Calculated properties

InAl2 (R-3m, no. 166) by LDA+SOC (remark: doubtful) -> average electron speed at the Fermi level 10.64 10⁵ m/s